{"compound": "the reaction Al(Me-amd)I2* → Al(Me-amd)I* + I* on Al/Sc-terminated Al3Sc(111)", "system": "Me-amd: N,N'-dimethylacetamidinate", "method": "optB88-vdW//rev-vdW-DF2", "remark": "the same calculation in rev-vdW-DF2 missed its lab check", "ETS relative to the gas-phase reactant [eV]": -2.06}
{"compound": "InGaZnO4 in the amorphous phase", "system": "O atom (of a hydroxyl; neighbours Zn at 1.95 Å (which has 4 O), Zn at 2.17 Å (4 O), In at 2.27 Å (6 O); H at 0.972 Å; 0.97 Å from the defect) at interstitial H (charge -1; as a hydroxyl; nearest metals Zn at 2.3 Å, In at 2.4 Å, Zn at 2.4 Å, Zn at 2.5 Å and Zn at 2.8 Å)", "method": "HSE06 ΔSCF on r²SCAN geometries", "remark": "a learned potential made the glass; it may ionize in a larger cell; metals trap two of the electrons, and in HSE06 such forms are almost never as stable as charge +1; includes a lasting rearrangement of the glass; without the cell's charged background, about 0.2 eV higher per unit of positive charge", "O 1s core-level binding energy shift relative to the O average in the defect-free film [eV]": 1.67}